When NaBeAs in P-6m2 is calculated with PBEsol on HSE06 bands with spin–orbit coupling, the electron mobility averaged over all directions at 300 K is 70.98 cm²/Vs, the electron mobility (⊥ c, 300 K) is 78.29 cm²/Vs, the electron mobility parallel to c at 300 K is 56.36 cm²/Vs, the directionally averaged hole mobility at 300 K is 73.22 cm²/Vs, the μh,ab (300 K) is 67.58 cm²/Vs and the c-axis hole mobility at 300 K is 84.50 cm²/Vs.
We ran r²SCAN on Nb₃W₅ in P4/mmm, tetragonal and found that its DOS within ~0.2 eV of EF is 0.464 states/eV per atom.
We ran TPSS on RuIrO4 in Cmmm (remark: doubtful: it includes the strain energy of another functional's geometry) and found that its ΔEf is -0.89 eV/atom.
We ran r²SCAN on ordered K₀.₅Na₀.₅MgGe₂O₅F in C2/m, monoclinic and found that its average distance from the Ge site to its 4 nearest neighbors is 1.754 Å.
When Li₂CdSnBr₆ in R3, rhombohedral (+1.5% biaxial strain in the (10-10) plane, other dimensions held) is calculated with r²SCAN, the theoretical minimum direct band gap is 2.987 eV.
When ScAs3Se6 in R3m (on the lattice of ScSb3Se6) is calculated with r²SCAN+D3(BJ), the lowest zone-center optical phonon frequency (negative if imaginary) is -95.06 1/cm.
We ran PBEsol on Ge3C in P63mc and found that its c33 is 231.1 GPa, its c44 is 50.04 GPa, its isotropic Poisson ratio (VRH) is 0.281, its calculated Vickers hardness (empirical relation) is 7.347 GPa, its polycrystalline longitudinal elastic wave velocity vl is 5.332 km s⁻¹ and its polycrystalline transverse sound velocity is 2.944 km s⁻¹.
When BSCl in P2₁/m, monoclinic is calculated with HSE06+D3, the theoretical minimum direct band gap is 3.406 eV.
We ran r²SCAN on Be3ZnSe4 in P-43m and found that its ρ is 4.572 g cm⁻³, its mean nearest-neighbour (NN) spacing is 2.276 Å, its lattice parameter along the a axis is 5.293 Å, its Zn–neighbour distance averaged over the 4 closest atoms is 2.401 Å and its Be–neighbour distance averaged over the 4 closest atoms is 2.258 Å.
When Ba₂Ir₂CuRhB₄ in C222, orthorhombic is calculated with SCAN+rVV10, the cell volume per atom is 16.9 A^3/atom.
When CaP₂ in P2₁/m, monoclinic is calculated with PBEsol, the theoretical energy band gap is 0.00 eV.
We ran PET-OMAD-S (machine-learned potential) on AuAgSb₄ in P2/m, monoclinic and found that its isotropic shear modulus μ (Hill approximation) is 24.48 GPa, its E_VRH is 65.96 GPa, its isotropic Poisson ratio (VRH) is 0.347, its polycrystalline longitudinal elastic wave velocity vl is 3.410 km s⁻¹, its polycrystalline transverse sound velocity is 1.649 km s⁻¹ and its Debye temperature from elastic constants is 190.4 K.